Calculated properties

hexagonal Co₃ZrSi₂ (P6/mmm), substitutional tin impurity at the silicon site (SnSi), 1 of 12 replaced
functional: DFT (r2SCAN)
D(E) averaged from about 0.4 eV below to about 0.4 eV above E_F: 0.572 states/eV per atom

monoclinic NbLaBa₂O₆ (C2/m), substitutional silver impurity at the niobium site (AgNb), 1 of 4 replaced
functional: BLYP
remark: doubtful: it includes the strain energy of another functional's geometry
energy of substitution: 11.9 eV

rhombohedral PdMgSrBa(112̄0) surface (R3m), 4.6 Å thick film
functional: AM05
D(E) averaged from about 0.2 eV below to about 0.2 eV above E_F: 0.412 states/eV per atom

SrRh6As4 (P-6m2), neutral C interstitial, 33-atom cell, from the pure elements
functional: hybrid DFT (HSE06)
remark: doubtful: it includes the strain energy of another functional's geometry
formation enthalpy: 3.5 eV

monoclinic AlBa₂LiS₄ (P2₁/m)
functional: hybrid DFT (HSE06)
calculated widest gap in the density of states around E_F: 3.217 eV
calculated E_LUMO − E_HOMO: 3.217 eV

Hf2TiVO8 (Pmmm)
functional: DFT (r2SCAN)
maximum site-projected spin moment: 0.896 μB

HfNb6AlC4 (P-6m2), neutral Nb vacancy (site 3 of 3), 48-atom cell
functional: hybrid DFT (HSE06)
D(E) averaged from about 0.4 eV below to about 0.4 eV above E_F: 0.379 states/eV per atom

Ru5Co2 (R-3m)
functional: DFT (r2SCAN)
D(E) averaged from about 0.4 eV below to about 0.4 eV above E_F: 1.033 states/eV per atom
spin polarization near the Fermi level: -16.74 %
maximum site-projected spin moment: 1.939 μB

trigonal AlInNSb(112̄0) surface (P3m1), 7.8 Å thick film
functional: hybrid DFT (HSE06)
remark: doubtful: this k-mesh is coarse for a metal
E_vac − E_CBM: 4.5 eV

orthorhombic ZnNi₄Y₂Ge₃ (C222), substitutional aluminum impurity at the nickel site (AlNi) (site 2 of 3), 1 of 12 replaced
functional: vdW-DF3-opt1
D(E) averaged from about 0.4 eV below to about 0.4 eV above E_F: 0.578 states/eV per atom

orthorhombic NiHf₃Ge₂(100) surface (Pnma), 10.6 Å thick film
functional: hybrid DFT (HSE06)
D(E) averaged from about 0.2 eV below to about 0.2 eV above E_F: 0.376 states/eV per atom

tetragonal NiFeZrSi₂ (I4̄m2)
functional: MACE-MPA-0 (machine-learned potential)
enthalpy of formation: -0.7 eV atom⁻¹

tetragonal Mo₈Nb(110) surface (I4/mmm), 20.0 Å thick film
functional: DFT-LDA
E_vac − E_F: 4.5 eV

monoclinic Al₃CoTi₄ (Cm)
functional: hybrid DFT (HSE06)
calculated bandgap: 0.0 eV

tetragonal Ni₄CaSb₂ (P4₂/mnm), neutral vacant nickel site (VNi), supercell of 28 atoms
functional: DFT (r2SCAN)
average displacement of first-nearest-neighbor atoms away from the defect site: -0.006 angstrom
maximum host-atom displacement: 0.163 angstrom

scheelite-type scandium orthovanadate, substitutional aluminum impurity at the vanadium site (Al_{V}), 1 of 8 replaced
functional: r²SCAN+rVV10
net spin magnetization integrated over the cell: 2 μB
maximum site-projected spin moment: 0.325 μB

YbNiAl (P-62m), (10-10) surface, 11.4 Å film
functional: HSEsol
remark: doubtful
D(E) averaged from about 0.2 eV below to about 0.2 eV above E_F: 0.506 states/eV per atom

rhombohedral zirconium(IV) selenide (ZrSe₂) (R3̄m)
functional: r²SCAN+D3(BJ)
average electron effective mass: 0.41 m_e

monoclinic sodium tellurate(IV) (Na₂TeO₃) (P2₁/c), substitutional nitrogen impurity at the oxygen site (NO) (site 3 of 3), 1 of 24 replaced
functional: r²SCAN+rVV10
energy of substitution: 5.0 eV

LuSeO3F (P21/m), (010) surface, 6.9 Å film
functional: DFT (PBEsol)
surface energy γ: 0.4 J m⁻²

rhombohedral ordered Sc₂Sn₀.₇₅Ge₀.₂₅Se (R3̄m)
functional: PET-OMAD-S (machine-learned potential)
elastic constant C44: 66.53 GPa
maximum zone-centre vibrational frequency of the computational cell: 271.5 cm-1
ΔH_mix relative to Sc₂GeSe (R3̄m) and Sc₂SnSe (R3̄m): 23.52 meV atom⁻¹
isotropic Poisson ratio (VRH): 0.310
polycrystalline longitudinal sound velocity: 4.626 km s⁻¹
polycrystalline shear wave velocity: 2.425 km s⁻¹

hexagonal AlPdGd (P6̄2m)
functional: DFT (PBEsol)
D(E) averaged from about 0.2 eV below to about 0.2 eV above E_F: 0.715 states/eV per atom
spin polarization near the Fermi level: -4.26 %
maximum site-projected spin moment: 7.011 μB

cubic WTa₁₅ (Pm3̄m), substitutional niobium impurity at the tantalum site (NbTa) (site 1 of 4), 1 of 30 replaced
functional: hybrid DFT (HSE06)
energy of substitution: 0.0 eV

monoclinic BiSc₆Se₃(010) surface (P2₁/m), 7.7 Å thick film
functional: DFT (PBEsol)
calculated bandgap: 0.0 eV

monoclinic Hf₅CN₄(100) surface (C2/m), 13.9 Å thick film
functional: HSEsol
D(E) averaged from about 0.2 eV below to about 0.2 eV above E_F: 0.209 states/eV per atom

orthorhombic ordered Cd₀.₅Hg₀.₅Se₀.₅Te₀.₅(110) surface (Pmc2₁), 7.7 Å thick film
functional: hybrid DFT (HSE06)
E_vac − E_CBM: 4.1 eV

monoclinic AlCdAgTe₃(010) surface (Cm), 6.6 Å thick film
functional: HISS+SOC
E_vac − E_CBM: 3.9 eV

rhombohedral TaSi₇C₈ (R3m)
functional: PET-OMAD-S (machine-learned potential)
polycrystalline shear modulus in the Voigt-Reuss-Hill approximation: 111.8 GPa
VRH-averaged elastic modulus E: 284.8 GPa
elastic constant C11: 430.4 GPa
elastic constant C12: 98.93 GPa
elastic constant C13: 88.18 GPa
elastic constant C33: 473.9 GPa

trigonal Ga₆N₂P₃As (P3m1), neutral phosphorus on the nitrogen site (PN) (site 1 of 2), supercell size: 36 atoms, reference: pure elements
functional: TM
remark: doubtful: it includes the strain energy of another functional's geometry
formation enthalpy: -1.0 eV

orthorhombic Au₃PtB₄ (C222)
functional: DFT (r2SCAN)
mean Au–neighbor distance (4 nearest neighbors): 2.260 angstrom

orthorhombic Mo₂PbCa₃O₁₀ (Pmm2)
functional: rev-vdW-DF2
remark: doubtful: two programs disagree under rev-vdW-DF2
hole effective mass (harmonic mean over directions): 2.352 m_e

monoclinic HgCd₂Te₃ (C2), substitutional vanadium impurity at the cadmium site, dopant: V, 25%
functional: PBEsol+SOC
remark: doubtful: the moment doesn't fit the electron count, so bands are partly filled on this k-mesh
net spin magnetization integrated over the cell: 2.593 μB
maximum site-projected spin moment: 2.310 μB
maximum absolute m_orb over all atomic sites: 0.019 μB